Computed values

Formula	Theory	Remark	Nearest Cu neighbor distance at the minimum-energy binding site [Å]	Vertical adatom height in the most favourable adsorption site, referenced to the clean surface's outermost atom [Å]	Bader charge at the preferred adsorption site [e]	abs(μ_spin) on the adatom (Hirshfeld, lowest site) [μ_B]
single Co adatom on the Cu(111) surface alloy with 25 at.% Sn in the outermost layer	r2SCAN+rVV10	the added element's arrangement is assumed	2.38	1.11	0.22	2.04